Relaxed structures from a DFT study of interstitial In near the interface of amorphous Al2O3 on amorphous InGa3Zn2O8

They can include metastable forms and reference structures, such as a clean host or a free molecule. Learned potentials proposed many of the starting structures, and made any amorphous part.

A periodic cell (Al52Ga30In11O158Zn20, charge +1), relaxed in r2SCAN:
271
Lattice="11 0 0 0 11 0 0 0 25.3497" pbc="T T T"
Ga 8.367 3.871 0.232
O 7.879 9.379 0.228
O 0.265 9.928 0.251
In 2.519 3.94 0.412
Zn 3.605 0.724 0.646
Zn 7.62 0.352 0.66
O 5.84 7.182 0.93
Ga 9.597 9.081 0.913
Ga 5.563 5.216 0.952
Ga 3.26 7.339 1.036
O 3.703 5.519 1.122
O 5.784 3.183 1.202
O 8.927 5.439 1.164
In 10.93 6.177 1.203
O 1.425 7.748 1.205
O 2.985 2.331 1.645
O 8.995 2.785 1.612
Zn 10.949 2.876 1.705
O 3.277 10.124 1.652
O 0.387 0.979 1.771
Zn 1.412 9.878 1.875
O 6.317 0.366 2.093
O 9.025 10.565 2.091
O 0.782 4.502 2.323
O 9.859 7.782 2.328
Ga 6.034 2.076 2.607
O 3.916 7.853 2.727
O 5.997 5.433 2.815
Zn 8.324 6.369 2.805
Ga 5.649 7.264 3.053
Ga 10.281 0.386 3.174
Zn 8.71 3.58 3.307
O 7.302 7.962 3.267
In 7.329 10.002 3.347
Ga 2.809 2.031 3.418
Ga 3.829 9.886 3.368
O 0.387 9.845 3.595
O 4.638 2.503 3.859
Zn 4.789 4.524 3.932
O 1.041 6.758 3.918
Ga 10.767 8.078 3.919
O 2.82 0.354 4.049
O 7.234 2.405 3.985
Ga 1.284 4.857 4.071
O 9.966 1.874 4.266
O 8.725 5.167 4.309
O 5.443 9.965 4.256
Zn 2.892 7.182 4.375
O 1.75 2.978 4.536
O 3.146 5.217 4.731
O 8.678 10.66 4.847
O 3.059 8.982 5.023
O 5.139 7.295 5.053
Zn 1.643 10.333 5.121
Ga 8.259 1.457 5.248
Ga 5.484 2.356 5.564
O 10.086 7.994 5.606
O 5.845 4.198 5.688
Zn 10.703 2.904 5.811
O 0.526 4.697 5.814
Ga 4.892 9.007 5.759
O 6.619 1.052 6.189
In 7.765 4.939 6.181
Zn 4.743 5.931 6.287
O 8.761 2.825 6.491
In 2.444 3.828 6.494
Zn 10.714 6.304 6.543
In 9.015 9.474 6.573
O 3.991 2.357 6.706
O 0.563 10.332 6.656
O 6.989 9.024 7.011
O 4.593 10.185 7.13
O 0.961 2.449 7.4
O 9.123 5.778 7.421
O 1.268 7.086 7.445
O 6.228 6.07 7.568
Ga 6.386 10.711 7.647
Zn 1.552 0.581 7.732
O 3.616 5.141 7.722
Ga 0.796 8.794 7.717
O 8.581 0.117 7.973
Ga 4.402 1.83 8.413
In 8.038 2.19 8.428
O 10.045 8.963 8.478
O 4.245 7.836 8.634
O 6.111 1.261 8.743
Ga 5.294 4.851 8.703
Zn 2.684 6.704 8.712
In 6.336 7.815 8.752
O 3.171 0.597 8.886
O 7.05 4.003 8.921
O 1.954 9.443 8.939
Ga 3.874 9.643 8.872
Ga 0.308 2.713 9.147
Zn 8.858 5.181 9.207
O 0.194 0.821 9.548
O 9.599 3.246 9.497
O 5.811 9.828 9.493
O 4.383 3.234 9.6
Ga 9.589 10.768 9.605
O 1.556 3.9 9.816
O 7.931 7.168 9.913
Ga 9.636 7.872 9.946
O 10.362 6.236 10.156
Zn 1.834 10.974 10.317
O 5.364 5.575 10.414
O 8.321 0.883 10.473
Zn 6.388 0.335 10.627
Ga 2.994 3.247 10.818
O 2.422 6.788 10.752
O 9.875 9.425 10.988
In 6.379 3.666 11.068
O 3.077 9.753 11.222
In 0.817 5.324 11.251
O 2.34 1.637 11.456
In 9.136 2.477 11.675
Ga 4.256 6.364 11.72
Zn 7.645 6.515 11.78
Ga 2.223 8.31 11.934
O 5.263 1.003 12.09
O 10.898 3.526 12.094
O 3.382 4.556 12.082
O 8.122 4.656 12.14
O 5.893 7.234 12.289
Zn 3.649 0.112 12.51
O 10.26 0.988 12.835
Ga 1.035 1.461 12.805
Ga 9.839 9.148 12.857
O 8.407 7.959 12.971
O 0.619 8.31 12.954
O 3.405 7.445 13.072
O 0.701 5.624 13.315
Ga 6.196 1.832 13.429
Ga 6.637 8.391 13.542
O 1.951 10.957 13.47
O 5.968 3.703 13.582
O 8.042 2.169 13.673
Zn 4.052 4.115 13.796
Al 7.853 4.142 13.848
O 6.551 10.181 13.828
Al 0.152 4.045 13.863
O 1.364 2.742 14.022
Al 0.732 7.068 14.27
O 9.716 10.028 14.472
Ga 9.442 0.94 14.627
O 9.53 4.087 14.601
O 7.474 5.637 14.798
Al 3.731 7.515 14.879
O 4.197 5.714 15.026
O 5.771 7.655 15.103
O 3.41 9.325 15.116
Al 2.034 10.466 15.146
O 5.535 1.433 15.16
O 2.076 6.835 15.335
O 10.339 7.298 15.288
Al 6.475 10.914 15.397
O 3.291 3.444 15.534
Al 5.866 5.832 15.645
Al 8.787 6.513 15.709
Al 1.5 2.513 15.814
O 0.83 4.297 15.83
O 10.556 1.935 15.88
Al 2.522 5.15 15.871
O 8.087 0.402 15.957
O 2.322 0.955 16.034
Al 9.983 8.998 15.965
O 0.716 9.654 16.044
O 8.303 8.226 16.111
Al 4.802 2.741 16.203
Al 9.855 3.607 16.389
O 5.848 4.157 16.479
O 5.767 9.828 16.558
Al 6.639 8.243 16.751
Al 4.104 9.373 16.764
O 9.038 5.225 16.936
O 8.156 2.914 16.969
O 4.083 7.652 17.012
O 6.716 6.403 17.195
Al 7.367 4.463 17.371
Al 8.049 1.261 17.51
O 2.638 5.306 17.616
O 4.367 1.974 17.683
O 2.956 10.217 17.671
O 1.622 2.591 17.761
Al 1.202 9.642 17.779
Al 2.75 1.044 17.922
O 10.267 9.147 18.108
O 10.411 3.504 18.198
Al 2.921 6.982 18.156
O 1.474 7.979 18.247
O 6.61 0.663 18.338
Al 1.278 4.351 18.38
O 9.448 0.854 18.506
Al 0.009 1.834 18.542
O 6.939 8.575 18.477
O 0.985 0.241 18.576
O 0.212 5.755 18.609
Al 7.336 6.871 18.946
Al 9.549 5.091 18.963
Al 10.836 7.464 18.971
O 7.592 4.814 19.095
O 9.082 6.897 19.099
Al 5.201 1.597 19.228
Al 6.464 10.104 19.383
Al 9.539 10.274 19.352
O 3.463 0.966 19.686
O 4.819 9.38 19.669
O 3.541 6.822 19.781
O 6.023 2.956 20.136
O 1.992 4.259 20.084
O 6.049 6.482 20.108
O 0.571 1.925 20.247
O 8.042 10.11 20.239
Al 1.092 0.173 20.472
Al 6.229 4.74 20.536
O 5.789 0.501 20.629
O 2.206 9.754 20.603
O 9.872 4.718 20.681
O 0.27 7.522 20.691
Al 4.992 7.862 20.657
Al 3.876 10.506 20.684
Al 3.027 5.527 20.838
O 10.54 10.349 20.767
Al 1.408 3.042 21.258
O 4.464 4.67 21.435
Al 6.643 1.857 21.481
Al 0.129 5.845 21.539
Al 1.817 8.165 21.545
O 6.321 8.61 21.665
O 1.878 6.266 21.941
O 3.683 8.169 21.921
Al 7.693 9.592 21.903
O 8.328 2.371 21.953
O 7.265 4.913 22.041
Al 8.95 4.238 22.147
O 1.108 0.431 22.268
O 2.792 2.463 22.257
O 0.509 3.992 22.399
O 4.011 10.922 22.497
Al 10.719 10.204 22.583
Al 4.216 3.427 22.676
O 9.191 9.08 22.712
O 5.713 2.505 22.845
O 9.866 6.043 22.773
O 7.191 0.114 22.866
Al 2.582 0.836 23.044
O 0.905 8.856 23.038
Al 8.529 1.389 23.44
Al 6.658 5.777 23.472
Al 9.323 7.493 23.53
Al 4.279 7.926 23.534
Al 5.469 10.789 23.546
O 5.095 6.421 23.628
O 10.03 0.51 23.859
O 9.321 3.776 23.935
O 7.667 7.124 24.038
Al 0.083 3.985 24.068
O 5.448 9.142 24.22
O 4.107 3.522 24.433
O 2.143 0.59 24.694
O 2.929 8.036 24.668
Al 5.766 2.619 24.759
O 6.705 4.568 24.83
Al 1.103 8.424 24.782
O 5.169 0.897 24.877
O 7.596 1.949 24.851
O 0.973 5.191 24.984
O 10.329 7.717 24.979
O 0.54 2.625 25.101
Al 6.678 8.185 25.094
Al 0.433 0.787 25.211

A periodic cell (Al52Ga30In11O158Zn20, charge +2, net moment 1 μB), relaxed in r2SCAN:
271
Lattice="11 0 0 0 11 0 0 0 25.3497" pbc="T T T"
Ga 8.357 3.881 0.217
O 7.863 9.374 0.228
O 0.28 9.91 0.294
In 2.518 3.91 0.408
Zn 7.544 0.319 0.687
Zn 3.601 0.687 0.672
O 5.629 7.2 0.757
Ga 5.547 5.233 0.935
Ga 9.585 9.097 0.921
Ga 3.425 7.338 0.997
O 8.939 5.451 1.133
O 5.794 3.192 1.2
O 3.688 5.47 1.164
In 10.965 6.194 1.214
O 1.51 7.726 1.195
O 8.977 2.809 1.611
O 2.982 2.306 1.662
Zn 10.926 2.886 1.683
O 0.371 1.004 1.774
O 3.277 10.141 1.754
Zn 1.438 9.697 1.906
O 8.982 10.558 2.135
O 6.263 0.348 2.164
O 0.757 4.494 2.325
O 9.863 7.793 2.325
Ga 6.024 2.086 2.603
Zn 8.297 6.414 2.718
O 6.01 5.496 2.784
O 3.924 7.843 2.766
Ga 10.285 0.39 3.143
O 7.262 7.997 3.12
Zn 8.66 3.68 3.246
Ga 5.619 7.282 3.26
Ga 2.785 2.013 3.432
In 7.28 10.014 3.44
Ga 3.853 9.909 3.462
O 0.362 9.835 3.61
O 4.622 2.538 3.841
Zn 4.734 4.56 3.826
O 0.964 6.752 3.907
O 7.245 2.453 3.956
Ga 10.697 8.075 3.958
Ga 1.248 4.856 4.06
O 2.847 0.373 4.166
O 9.99 1.851 4.295
O 8.742 5.25 4.265
Zn 2.81 7.174 4.3
O 5.42 9.851 4.413
O 1.732 2.978 4.555
O 3.116 5.232 4.687
O 8.618 10.683 4.933
O 5.181 7.273 5.119
O 2.966 8.936 5.061
Zn 1.586 10.334 5.12
Ga 8.298 1.527 5.212
Ga 5.492 2.46 5.518
O 5.879 4.275 5.584
O 10.058 8.005 5.665
Zn 10.694 2.942 5.807
O 0.516 4.728 5.818
Ga 4.657 8.894 5.953
In 7.803 5.015 6.122
O 6.657 1.196 6.167
Zn 4.78 5.872 6.286
O 8.736 2.906 6.499
In 2.436 3.868 6.47
Zn 10.719 6.318 6.607
O 4.046 2.463 6.717
In 9.094 9.564 6.657
O 0.557 10.315 6.71
O 4.579 10.461 7.038
O 7.078 9.136 7.209
O 0.933 2.506 7.422
Ga 6.372 10.823 7.407
O 9.141 5.722 7.485
O 6.311 5.979 7.58
O 1.243 7.053 7.589
Zn 1.496 0.651 7.697
O 3.624 5.128 7.71
O 4.224 8.037 7.778
Ga 0.826 8.779 7.783
O 8.739 0.265 8.028
Ga 4.415 1.852 8.391
In 8.016 2.259 8.444
O 10.082 8.984 8.535
O 6.114 1.19 8.735
Ga 5.284 4.889 8.745
Zn 2.859 6.771 8.682
In 6.192 7.797 8.747
Ga 3.866 9.756 8.675
O 3.093 0.716 8.86
O 2.044 9.436 8.953
Ga 0.299 2.764 9.165
O 6.961 4.011 9.305
Zn 8.735 5.214 9.267
O 9.584 3.266 9.538
O 4.432 3.258 9.645
O 0.205 0.886 9.655
O 5.497 9.668 9.652
Ga 9.581 10.872 9.688
O 1.549 3.966 9.846
O 4.921 6.274 9.943
O 7.814 7.234 9.933
Ga 9.511 7.938 9.951
Zn 1.853 10.997 10.309
O 10.114 6.279 10.373
Zn 6.352 0.176 10.536
O 8.23 0.97 10.549
Ga 2.97 3.296 10.809
O 2.331 6.852 10.756
O 9.77 9.484 11.021
In 0.737 5.43 11.219
In 6.087 3.586 11.288
O 3.006 9.818 11.3
O 2.422 1.687 11.503
In 9.248 2.477 11.687
Ga 4.294 6.478 11.692
Zn 7.764 6.425 11.779
O 5.372 1.129 11.997
O 3.867 4.523 11.959
Ga 2.201 8.348 11.963
O 10.912 3.618 12.091
O 8.008 4.432 12.084
O 5.981 7.028 12.358
Zn 3.715 0.182 12.462
O 10.343 0.984 12.838
Ga 1.123 1.41 12.855
Ga 9.84 9.126 12.872
O 8.426 7.902 12.98
O 0.605 8.309 12.977
O 3.461 7.505 13.054
O 0.814 5.628 13.314
Ga 6.285 1.597 13.524
O 5.997 3.513 13.545
Ga 6.665 8.327 13.549
O 2.062 10.968 13.532
O 8.093 2.071 13.66
Zn 4.096 4.082 13.819
O 6.527 10.166 13.836
Al 7.867 4.035 13.863
Al 0.207 4.061 13.866
O 1.419 2.756 14.001
Al 0.758 7.066 14.29
O 9.715 10.002 14.479
Ga 9.49 0.901 14.641
O 9.555 4.045 14.56
O 7.482 5.574 14.748
Al 3.77 7.512 14.884
O 4.222 5.693 14.992
O 5.798 7.625 15.101
O 5.552 1.342 15.22
O 3.467 9.3 15.167
Al 2.106 10.449 15.203
O 2.117 6.836 15.336
O 10.351 7.268 15.29
O 3.324 3.427 15.529
Al 6.504 10.825 15.471
Al 5.888 5.799 15.63
Al 8.792 6.477 15.689
Al 1.522 2.506 15.811
O 0.85 4.292 15.791
O 10.592 1.921 15.855
Al 2.541 5.141 15.866
O 8.114 0.355 15.972
Al 10 8.971 15.99
O 0.737 9.637 16.038
O 2.355 0.963 16.053
O 8.307 8.191 16.096
Al 4.813 2.695 16.224
Al 9.866 3.576 16.378
O 5.877 4.111 16.43
O 5.795 9.75 16.609
Al 6.665 8.178 16.791
Al 4.13 9.317 16.841
O 8.166 2.871 16.934
O 9.047 5.183 16.896
O 4.115 7.591 17.032
O 6.741 6.347 17.177
Al 7.386 4.424 17.358
Al 8.051 1.228 17.525
O 2.653 5.271 17.608
O 4.378 1.962 17.712
O 2.947 10.2 17.656
O 1.629 2.585 17.761
Al 1.206 9.62 17.785
Al 2.756 1.029 17.942
O 10.273 9.122 18.086
O 10.407 3.476 18.185
Al 2.928 6.942 18.165
O 1.485 7.951 18.24
O 6.614 0.613 18.339
Al 1.306 4.326 18.399
O 9.465 0.837 18.497
Al 0.017 1.817 18.549
O 6.962 8.502 18.511
O 0.988 0.227 18.573
O 0.229 5.719 18.593
Al 9.571 5.048 18.97
Al 7.357 6.802 18.973
Al 10.851 7.423 18.972
O 7.614 4.77 19.08
O 9.104 6.85 19.086
Al 5.216 1.543 19.247
Al 9.561 10.26 19.345
Al 6.47 10.034 19.427
O 4.788 9.341 19.598
O 3.465 0.926 19.694
O 3.549 6.778 19.783
O 6.061 2.889 20.15
O 1.996 4.24 20.098
O 6.047 6.415 20.103
O 0.578 1.912 20.249
O 8.072 10.12 20.227
Al 1.098 0.159 20.477
Al 6.225 4.676 20.548
O 5.787 0.433 20.633
Al 4.994 7.824 20.611
O 2.19 9.73 20.585
O 9.889 4.693 20.688
O 0.28 7.485 20.69
Al 3.872 10.447 20.684
O 10.553 10.323 20.765
Al 3.042 5.495 20.859
Al 1.409 3.022 21.272
O 4.47 4.594 21.41
Al 6.671 1.779 21.503
Al 1.818 8.152 21.541
O 6.351 8.629 21.528
Al 0.144 5.819 21.567
O 3.696 8.208 21.872
Al 7.714 9.59 21.888
O 8.349 2.344 21.961
O 7.278 4.876 22.035
O 1.901 6.259 21.955
Al 8.954 4.196 22.142
O 1.105 0.415 22.27
O 2.785 2.439 22.271
O 0.522 3.989 22.408
O 4.003 10.916 22.492
Al 10.723 10.188 22.59
Al 4.226 3.38 22.675
O 9.194 9.064 22.718
O 7.199 0.123 22.839
O 9.872 6.022 22.792
O 5.714 2.442 22.852
O 0.913 8.841 23.041
Al 2.576 0.813 23.053
Al 6.659 5.772 23.442
Al 8.558 1.395 23.47
O 5.087 6.404 23.451
Al 9.33 7.478 23.547
Al 4.29 7.922 23.482
Al 5.469 10.811 23.526
O 10.043 0.487 23.883
O 9.326 3.728 23.934
O 7.658 7.121 24.034
Al 0.088 3.974 24.076
O 5.478 9.143 24.125
O 4.117 3.497 24.432
O 2.967 8.037 24.644
O 2.156 0.552 24.707
Al 5.765 2.596 24.769
O 6.697 4.582 24.82
Al 1.135 8.408 24.785
O 5.183 0.863 24.911
O 7.588 1.927 24.87
O 0.973 5.179 24.993
O 10.342 7.718 24.991
O 0.568 2.609 25.095
Al 6.656 8.197 25.065
Al 0.451 0.763 25.24

A periodic cell (Al52Ga30In11O158Zn20, charge +1), relaxed in r2SCAN:
271
Lattice="11 0 0 0 11 0 0 0 25.3497" pbc="T T T"
Ga 8.369 3.865 0.213
O 7.872 9.383 0.233
O 0.273 9.923 0.279
In 2.524 3.928 0.415
Zn 7.578 0.335 0.698
Zn 3.606 0.715 0.678
Ga 5.568 5.236 0.938
O 5.773 7.198 0.892
Ga 9.589 9.099 0.926
Ga 3.322 7.338 1.022
O 3.705 5.501 1.144
O 5.782 3.192 1.196
O 8.941 5.43 1.164
In 10.952 6.187 1.22
O 1.462 7.747 1.21
O 9.012 2.79 1.592
O 2.975 2.326 1.672
Zn 10.96 2.868 1.702
O 3.276 10.152 1.733
O 0.381 0.978 1.788
Zn 1.422 9.806 1.899
O 8.996 10.568 2.119
O 6.285 0.364 2.165
O 0.774 4.491 2.331
O 9.873 7.798 2.333
Ga 6.054 2.105 2.605
Zn 8.317 6.425 2.745
O 3.917 7.852 2.734
O 6.031 5.461 2.792
Ga 5.642 7.282 3.125
Ga 10.272 0.386 3.181
Zn 8.711 3.704 3.213
O 7.299 7.99 3.212
Ga 2.81 2.026 3.444
Ga 3.856 9.899 3.437
In 7.295 10.018 3.435
O 0.38 9.846 3.622
O 4.646 2.542 3.845
O 7.299 2.499 3.914
Zn 4.77 4.569 3.867
O 1.011 6.747 3.893
Ga 10.751 8.071 3.946
O 2.871 0.374 4.146
Ga 1.264 4.851 4.07
O 10.025 1.892 4.295
O 8.793 5.252 4.268
Zn 2.868 7.151 4.311
O 5.428 9.829 4.373
O 1.749 2.973 4.571
O 3.128 5.206 4.694
O 8.706 10.707 4.855
O 5.14 7.241 5.04
O 2.977 8.934 5.032
Zn 1.624 10.347 5.126
Ga 8.323 1.552 5.18
Ga 5.494 2.449 5.526
O 5.91 4.255 5.608
O 10.108 8.002 5.65
Zn 10.712 2.952 5.839
O 0.535 4.738 5.827
Ga 4.673 8.865 5.906
O 6.655 1.119 6.004
In 7.841 5.007 6.113
Zn 4.825 5.889 6.292
O 8.723 2.911 6.499
In 2.462 3.874 6.481
Zn 10.759 6.335 6.632
In 9.165 9.579 6.604
O 4.07 2.458 6.737
O 0.658 10.304 6.74
O 4.605 10.439 6.978
O 7.144 9.143 7.166
Ga 6.397 10.815 7.303
O 0.972 2.534 7.434
O 9.165 5.737 7.478
O 6.353 5.976 7.571
O 1.304 7.059 7.59
Zn 1.531 0.677 7.745
O 3.674 5.12 7.708
O 4.28 8.03 7.745
Ga 0.917 8.787 7.828
O 8.888 0.283 7.875
Ga 4.482 1.87 8.415
In 8.109 2.229 8.472
O 10.141 8.988 8.522
O 6.199 1.204 8.601
Ga 3.93 9.766 8.636
Zn 2.915 6.763 8.71
In 6.241 7.806 8.717
Ga 5.328 4.894 8.754
O 3.188 0.69 8.855
O 2.138 9.398 9.029
Ga 0.326 2.76 9.194
Zn 8.765 5.2 9.262
O 6.965 4.016 9.359
O 9.623 3.306 9.513
O 0.335 0.853 9.551
O 5.572 9.697 9.597
Ga 9.727 10.829 9.555
O 4.454 3.253 9.676
O 1.559 3.984 9.863
O 4.921 6.29 9.92
O 7.837 7.225 9.915
Ga 9.531 7.933 9.937
O 8.423 0.944 10.34
O 10.154 6.279 10.318
Zn 2.01 0.034 10.375
Zn 6.47 0.183 10.44
Ga 2.972 3.291 10.825
O 2.352 6.837 10.754
O 9.794 9.476 10.972
In 0.715 5.404 11.23
In 6.079 3.643 11.331
O 3.058 9.837 11.437
O 2.305 1.723 11.475
O 6.237 1.613 11.638
Ga 4.267 6.484 11.681
In 9.128 2.385 11.759
Zn 7.742 6.417 11.773
O 3.887 4.527 11.936
Ga 2.196 8.345 11.95
O 10.751 3.655 12.12
O 7.899 4.452 12.109
O 5.955 7.026 12.329
O 10.302 0.912 12.76
Ga 9.83 9.136 12.812
Zn 3.625 0.023 12.866
Ga 1.055 1.401 12.85
O 8.421 7.883 12.941
O 0.572 8.242 12.9
O 3.423 7.473 13.07
Ga 5.409 1.483 13.339
O 0.928 5.568 13.3
O 5.864 3.451 13.524
Ga 6.647 8.304 13.537
O 1.775 10.872 13.567
O 8.234 2.201 13.739
Zn 4.038 4.1 13.833
O 6.534 10.115 13.789
Al 7.775 3.953 13.898
Al 0.144 4.079 13.869
O 1.35 2.761 13.987
Al 0.784 7.033 14.225
O 9.681 10.002 14.413
Ga 9.426 0.951 14.597
O 9.525 4.346 14.629
O 7.363 5.503 14.777
Al 3.734 7.519 14.9
O 4.167 5.691 15.025
O 5.759 7.612 15.091
O 3.389 9.335 15.119
O 10.347 7.225 15.172
Al 1.964 10.43 15.237
O 5.618 1.405 15.278
O 2.079 6.855 15.352
Al 6.534 10.887 15.37
O 3.28 3.415 15.546
Al 8.846 6.309 15.54
Al 5.823 5.8 15.685
O 10.543 1.997 15.808
Al 1.479 2.521 15.804
O 0.833 4.308 15.82
Al 9.939 8.908 15.836
Al 2.51 5.15 15.881
O 8.143 0.323 15.976
O 8.316 8.075 16.035
O 2.263 0.951 16.056
O 0.628 9.602 16.092
Al 4.797 2.691 16.236
Al 9.834 3.618 16.403
O 5.808 4.127 16.51
O 5.797 9.783 16.52
Al 6.674 8.195 16.729
Al 4.118 9.379 16.766
O 8.139 2.894 16.933
O 9.003 5.215 16.959
O 4.067 7.649 16.994
O 6.656 6.371 17.225
Al 7.343 4.442 17.38
Al 8.043 1.236 17.498
O 2.629 5.301 17.623
O 2.912 10.191 17.643
O 4.322 1.955 17.719
O 1.591 2.592 17.775
Al 1.137 9.604 17.832
Al 2.708 1.023 17.94
O 10.378 3.491 18.206
Al 2.922 6.979 18.16
O 10.281 9.117 18.25
O 6.599 0.649 18.338
O 1.467 7.947 18.28
Al 1.277 4.348 18.4
O 9.437 0.852 18.521
O 6.967 8.565 18.454
O 0.973 0.238 18.6
Al 10.993 1.835 18.579
O 0.195 5.735 18.637
Al 7.328 6.857 18.943
Al 9.53 5.068 18.991
Al 10.812 7.448 19.018
O 7.58 4.766 19.108
Al 5.178 1.569 19.244
O 9.063 6.859 19.15
Al 6.465 10.086 19.369
Al 9.532 10.279 19.397
O 3.434 0.927 19.709
O 4.819 9.356 19.654
O 3.558 6.804 19.779
O 2.002 4.25 20.095
O 6.056 6.464 20.116
O 6.007 2.925 20.156
O 0.568 1.926 20.275
O 8.025 10.101 20.256
Al 1.092 0.172 20.499
Al 6.23 4.715 20.535
O 5.773 0.47 20.634
O 2.185 9.734 20.613
O 9.873 4.687 20.709
O 0.254 7.499 20.735
Al 4.994 7.841 20.653
Al 3.868 10.467 20.698
Al 3.036 5.519 20.844
O 10.522 10.384 20.815
Al 1.424 3.037 21.274
O 4.47 4.655 21.439
Al 6.637 1.82 21.491
Al 0.134 5.819 21.572
Al 1.805 8.153 21.56
O 6.315 8.586 21.672
O 3.683 8.178 21.911
Al 7.685 9.574 21.916
O 8.319 2.348 21.965
O 7.262 4.894 22.046
O 1.893 6.261 21.952
Al 8.933 4.2 22.151
O 1.116 0.424 22.296
O 2.803 2.449 22.27
O 0.546 4.001 22.417
O 4.009 10.908 22.512
Al 10.715 10.204 22.611
Al 4.224 3.416 22.68
O 9.186 9.071 22.732
O 9.876 6.021 22.813
O 7.185 0.106 22.872
O 5.709 2.475 22.86
Al 2.59 0.828 23.066
O 0.902 8.852 23.058
Al 8.528 1.376 23.46
Al 6.659 5.782 23.462
Al 9.331 7.484 23.548
Al 4.288 7.928 23.519
O 5.09 6.414 23.604
Al 5.467 10.791 23.556
O 10.03 0.501 23.888
O 9.33 3.735 23.93
O 7.667 7.122 24.05
Al 0.09 3.984 24.076
O 5.451 9.144 24.213
O 4.112 3.513 24.439
O 2.157 0.575 24.719
O 2.945 8.04 24.666
Al 5.762 2.607 24.767
O 6.714 4.576 24.826
Al 1.113 8.42 24.795
O 5.174 0.881 24.909
O 7.586 1.934 24.87
O 0.975 5.188 25.002
O 10.333 7.719 25
O 0.564 2.619 25.103
Al 6.672 8.19 25.093
Al 0.444 0.778 25.233
